Cs3TaS4 [P213, No. 198] by HSE06 => net moment 0.00 μB per atom
rock salt CsCl [Fm-3m, No. 225] by r²SCAN => net moment 0.00 μB per atom
W2CoB2 [Immm, No. 71] by PBE => net moment 0.00 μB per atom
Na5LiO3 [Amm2, No. 38] by PBE => net moment 0.00 μB per atom
PaTiAsH [P4/nmm, No. 129] by r²SCAN (remark: the magnetic order is undecided) => net moment 0.42 μB per atom
NaTi2O4 [Cmcm] by r²SCAN => net moment 0.00 μB per atom
SbBO4 [I41/a, No. 88] by r²SCAN => net moment 0.00 μB per atom
IrBe2 [P63/mmc, No. 194] by PBE => net moment 0.00 μB per atom
La2PI [R-3m] by r2SCAN+rVV10 => net moment 0.00 μB per atom
BaMn(BO3)2 [R-3] by r²SCAN => net moment 0.00 μB per atom
BaNi12B6 [R-3m, No. 166] by r²SCAN => net moment 0.00 μB per atom
SrYFe2O5 [P4/mmm, No. 123] by r²SCAN => net moment 0.00 μB per atom
GdOs2B2 [Fddd, No. 70] by r²SCAN => net moment 1.39 μB per atom
ThCu2 [P6/mmm] by r²SCAN => net moment 0.00 μB per atom
Mn2NI [Pna21] by r2SCAN+rVV10 => net moment 0.00 μB per atom
LiMnGaF6 [P42nm, No. 102] by r2SCAN+U (remark: the magnetic order is undecided) => net moment 0.56 μB per atom